1. Bi4Ca2Sb (I4/mmm): r2SCAN+rVV10 formation energy from the elements -0.46 eV/atom
2. Ga2MoTa3C2 (P3m1): r²SCAN formation energy from the elements -0.46 eV/atom
3. HgCaLi (Cmcm): r²SCAN formation energy from the elements -0.43 eV/atom
4. Co11CuO16 (P2/m): r2SCAN+U formation energy from the elements -1.26 eV/atom